Computed values

| Crystal | Symmetry | Case | Functional | Remark | Result |
|---|---|---|---|---|---|
| monoclinic HfO2 | P2_1/c | Co interstitial defect, total magnetization (μB): 0 for q = -1, 1 for q = -2 | HSE06 hybrid DFT | a lower electronic state was found; one charge is never the lowest (negative U); such energies were too low in their lab check | vertical photoionization energy (electron release from charge -2) 3.34 eV |
| beta-Si3N4 | - | H–O complex (H_i–O_i), net magnetization 1 μB (q = -2), 0 μB (q = -3), metastable geometry for q = -3 | HISS | one charge is never the lowest (negative U); the pair isn't bound at some charges; such values missed their lab check | vertical photoionization energy (electron release from charge -3) 2.40 eV; vertical emission energy if radiative (hole capture at charge -3) 4.22 eV |